Computed values

Compound & Space group & System & Functional & Remark & E$_{form}$ [eV] \\
\hline
CaLa$_{5}$S$_{8}$ & #82 & neutral S monovacancy (V$_\text{S}$) (site 1 of 2), 28-atom cell, from the pure elements & r2SCAN+SOC & doubtful: it includes the strain energy of another functional's geometry & 4.51 \\
Hf$_{3}$Ti$_{2}$S$_{2}$Se$_{8}$ & #156 & neutral Hf monovacancy (V$_\text{Hf}$) (site 3 of 3), 45-atom cell, from the pure elements & BEEF-vdW & doubtful: it includes the strain energy of another functional's geometry & 6.73 \\
Sc2MoGa5 & I4mm & neutral Mo vacancy, 32-atom cell, from the pure elements & HSE06 & doubtful: it includes the strain energy of another functional's geometry & 1.00 \\
Hf$_{3}$TaFe$_{4}$ & #123 & neutral Hf-on-Fe antisite defect (Hf$_\text{Fe}$) (14-fold site), 32-atom cell, from the pure elements & PBEsol & - & 2.27 \\
ordered In$_{0.375}$Ga$_{0.625}$Se & #156 & neutral Se monovacancy (V$_\text{Se}$) (site 8 of 8), 64-atom cell, from the pure elements & LDA & doubtful: it includes the strain energy of another functional's geometry & 2.07 \\
AuInSb & #216 & neutral In-on-Au antisite defect (In$_\text{Au}$), 48-atom cell, from the pure elements & HSE06 & doubtful: it includes the strain energy of another functional's geometry & 0.74 \\
RuRh$_{2}$Pt$_{6}$ & #12 & neutral Ru monovacancy (V$_\text{Ru}$), 36-atom cell, from the pure elements & SCAN+rVV10 & doubtful: it includes the strain energy of another functional's geometry & 0.76 \\
LaAuS$_{2}$ & #51 & neutral Au-on-La antisite defect (Au$_\text{La}$), 32-atom cell, from the pure elements & r2SCAN+D4 & doubtful: it includes the strain energy of another functional's geometry & 8.01 \\